monoclinic zirconia, Y_Zr–N_O center, charge +3, spin 1/2, on the O site with 3 Zr at a mean 2.09 Å, about C1 symmetry, nucleus: Y with 6 O at 2.16 to 2.35 Å, part of the defect, 3.63 Å from the atom with the most spin | PBEsol on HSE06 geometries (remark: the isotropic part lacks core polarization) | isotropic ⁸⁹Y hyperfine coupling a -0.49 MHz | axial ⁸⁹Y hyperfine coupling b (A∥ = a + 2b) -0.14 MHz
cubic yttrium oxide, Vac_Y–N_O center, charge -1, spin 1/2, on the Y site with 6 O at a mean 2.28 Å, about C1 symmetry, nucleus: Y with 6 O at 2.22 to 2.37 Å, 3.31 Å from the atom with the most spin | r2SCAN on HSE06 geometries (remark: this charge is never the stable one; the isotropic part lacks core polarization) | isotropic ⁸⁹Y hyperfine coupling a -1.06 MHz | axial ⁸⁹Y hyperfine coupling b (A∥ = a + 2b) -0.41 MHz
HZO (Pc, #7), Y_Hf–La_Hf center, polar orthorhombic phase, Hf and Zr in alternate (001) planes, charge -1, spin 1/2, about C1 symmetry, nucleus: Y with 8 O at 2.15 to 2.94 Å, part of the defect, 2.22 Å from the atom with the most spin | r2SCAN on HSE06 geometries (remark: this charge is never the stable one; the isotropic part lacks core polarization) | isotropic ⁸⁹Y hyperfine coupling a 6.35 MHz | axial ⁸⁹Y hyperfine coupling b (A∥ = a + 2b) -0.50 MHz